| compound | system | functional | remark | result |
|---|---|---|---|---|
| clean GaN(000-1)-2×2 with Ga adatoms | neutral C atom on N's site, 1.05 nm² cell | r2SCAN+rVV10 | this method missed its lab check; the polar slab has an unscreened field | segregation energy from the fifth atomic layer to the top atomic layer (a site that bears an adatom) (negative if favourable) -0.78 eV; segregation energy from the fifth atomic layer to the top atomic layer (a threefold site) (negative if favourable) -0.62 eV; relative energy of the impurity in the third vs. the fifth atomic layer (negative if the third is more stable) -0.32 eV |
| H-covered GaN(0001)-(2×2) surface with N adatoms | neutral Zn atom on Ga's site, surface cell area 1.05 nm² | HSE06-D3(BJ)//r2SCAN+rVV10 | r2SCAN+rVV10 missed its lab check; includes a rearrangement of the surface; the polar slab has an unscreened field | segregation energy from the fifth atomic layer to the top atomic layer (a site that bears an adatom) (negative if favourable) -1.47 eV |
| clean GaN(0001)-(2×2) with Ga adatoms | neutral Ca atom on Ga's site, surface cell area 1.05 nm² | HSE06-D3(BJ)//r2SCAN+rVV10 | r2SCAN+rVV10 missed its lab check; includes a rearrangement of the surface; the polar slab has an unscreened field | segregation energy from the fifth atomic layer to the top atomic layer (a site that bears an adatom) (negative if favourable) -1.21 eV; segregation energy from the fifth atomic layer to the top atomic layer (a threefold site) (negative if favourable) -1.88 eV; relative energy of the impurity in the third vs. the fifth atomic layer (negative if the third is more stable) 0.06 eV |